Computed values

r2SCAN meta-GGA predicts that an oxygen atom occupying a nitrogen lattice site in Li3N-type Na3N (25% O) has a D(E) averaged from about 0.4 eV below to about 0.4 eV above E_F of 0.118 states/eV per atom.
DFT (PBE) gives the (111) facet of diamond cubic Sn (11.3 Å film, hydrogen-capped) an electron affinity of 4.2 eV.
DFT (PBE) predicts that ZrCdO3 (No. 155) has a mean atomic volume of 14 A^3/atom.
rVV10 predicts that the (11-20) facet of ordered Sn0.25Si0.75 (No. 160) (8.1 Å film, hydrogen-capped) has an electron affinity of 3.6 eV.
rev-vdW-DF2 gives the (010) surface of GeSi3 (Imm2) (12.8 Å film, hydrogen-capped) an E_vac − E_VBM of 4.6 eV.
DFT (PBE) gives Ga4P3N (No. 215) a D(E) averaged from about 0.4 eV below to about 0.4 eV above E_F of 0.041 states/eV per atom and an enthalpy of mixing ΔH_mix from the F-43m end members GaN and GaP of 150.0 meV atom⁻¹.
r2SCAN meta-GGA gives TaNbP2 (Pc) a mean atomic volume of 16 A^3/atom.
DFT-LDA gives Bi5SbTe5Se (No. 156) a mean atomic volume of 32 A^3/atom.
RPBE gives the (001) facet of FeB-type TiSi (9.9 Å film) (remark: doubtful: it includes the strain energy of another functional's geometry) a surface formation energy of 2.3 J m-2.
r2SCAN meta-GGA gives a phosphorus atom occupying a carbon lattice site (next to 3 Si and 1 Ta) in WTaSi2C4 (No. 156) (1 in 16) a cell parameter a of 3.186 Å, a lattice parameter c of 11.17 Å, an average distance from the dopant site to its 4 nearest neighbors of 2.291 Å and a change in average atomic volume of 2.814 %.
DFT (PBEsol) gives a slab cut parallel to the (110) plane of CdAg2Li (about 9 Å thick, with Pb for the outermost Cd) an average nearest-neighbor distance ⟨d_NN⟩ of 2.762 Å, a separation of the outermost nuclei along the surface normal of 7.870 Å and a distance from a substituent to the closest unsubstituted atom of the slab of 2.970 Å.
DFT (PBE) predicts that PdSeS (No. 14) has a D(E) averaged from about 0.4 eV below to about 0.4 eV above E_F of 0.239 states/eV per atom.
DFT-LDA gives the (11-20) facet of Ge3C (No. 187) (7.2 Å film) (remark: doubtful: it includes the strain energy of another functional's geometry) a surface formation energy of 0.3 J m-2.
DFT (PBE) predicts that Cs2Ag2I3Cl3 (Fmm2) (remark: doubtful: the gap is so narrow that the bands may be inverted) has an orientationally averaged effective hole mass (harmonic average) of 0.265 mₑ.
DFT (PBEsol) gives the (001) surface of HfPtSi (Pnma) (11.3 Å film) a work function φ of 4.2 eV.
r2SCAN meta-GGA predicts that a copper atom occupying an iridium lattice site in IrNiSi2 (No. 31) (25% Cu) has a cell parameter a of 3.340 Å, a unit-cell edge length b of 5.332 Å, a lattice parameter c of 5.883 Å, an average distance from the dopant site to its 10 nearest neighbors of 2.555 Å and a change in average atomic volume of -1.387 %.